Simulation summary

orthorhombic Ca3Mn2O5 (space group Immm) / rigid-ion Morse (force field) (remark: doubtful: it relaxed to a cell whose proportions differ from the given one's by over 8%) / lowest optical phonon at the zone centre (negative if imaginary): -163.4 cm⁻¹
PbGe8C (space group R3m) / DFT (r2SCAN) / lowest optical phonon at the zone centre (negative if imaginary): 32.25 cm⁻¹
orthorhombic MoRu7 (space group Fmm2) / GFN1-xTB (tight binding) / lowest optical phonon at the zone centre (negative if imaginary): 81.59 cm⁻¹
tetragonal CaSc2Au3 (space group P4/mmm) / SevenNet-l3i5 (machine-learned potential) / lowest optical phonon at the zone centre (negative if imaginary): 39.19 cm⁻¹
rhombohedral InGa4PAs4 (space group R3m), +1.5% biaxial strain parallel to (0001), zero out-of-plane strain / DFT (r2SCAN) / lowest optical phonon at the zone centre (negative if imaginary): 40.55 cm⁻¹
hexagonal iridium monoboride (space group P-6m2) / DFT-LDA / lowest optical phonon at the zone centre (negative if imaginary): 432.6 cm⁻¹
monoclinic NaAgIn2S2Te2 (space group C2) / DFT (r2SCAN) / lowest optical phonon at the zone centre (negative if imaginary): 35.35 cm⁻¹ / mean electronic relative permittivity: 6.473 / long-wavelength refractive index (mean over directions): 2.544
Lu2In (space group P63/mmc) / DFT (r2SCAN) / lowest optical phonon at the zone centre (negative if imaginary): 49.39 cm⁻¹
MoPt2-type VNi2, +1.6% biaxial strain parallel to (010), zero out-of-plane strain / MEAM (force field) (remark: doubtful: it relaxed to a cell whose proportions differ from the given one's by over 8%) / lowest optical phonon at the zone centre (negative if imaginary): 199.4 cm⁻¹
trigonal Sc3As2S (space group P-3m1), biaxially strained by +2.4% in the (0001) plane / hybrid DFT (HSE06) / lowest optical phonon at the zone centre (negative if imaginary): 113.4 cm⁻¹
monoclinic SrBi2O4 (space group C2/m), +1.5% biaxial strain parallel to (100), zero out-of-plane strain / rVV10 / lowest optical phonon at the zone centre (negative if imaginary): 36.18 cm⁻¹
YInS2 (space group R-3m), on the lattice of ScInS2 / DFT (PBEsol) / lowest optical phonon at the zone centre (negative if imaginary): 67.00 cm⁻¹
MgAu3B (space group Pm-3m) / MACE-MPA-0 (machine-learned potential) / lowest optical phonon at the zone centre (negative if imaginary): -43.97 cm⁻¹
tetragonal Lu3O4Br (space group P4/mmm) / DFT (r2SCAN) / lowest optical phonon at the zone centre (negative if imaginary): -48.36 cm⁻¹ / mean electronic relative permittivity: 4.151 / long-wavelength refractive index (mean over directions): 2.038 / birefringence (extraordinary less ordinary index): -0.172
tetragonal ScTa3Ag4 (space group I4mm) / DFT (r2SCAN) / lowest optical phonon at the zone centre (negative if imaginary): 65.48 cm⁻¹
monoclinic AlCl2I (space group C2/m), at the lattice parameters of GaCl2I / rVV10 / lowest optical phonon at the zone centre (negative if imaginary): 37.27 cm⁻¹